Calculated properties

| compound | space group | case | theory | nuclear quadrupole splitting of Au [mm/s] | main component Vzz of the EFG tensor at Au [×10²¹ V/m²] | η of the EFG at Au |
|---|---|---|---|---|---|---|
| orthorhombic ScMgAuSn | Pmmm | 197Au Mössbauer spectrum | r2SCAN | 0.83 | 7.87 | 0.05 |
| orthorhombic ScNiRhAu | Pmmm | 197Au Mössbauer spectrum | r2SCAN | 1.40 | 12.3 | 0.68 |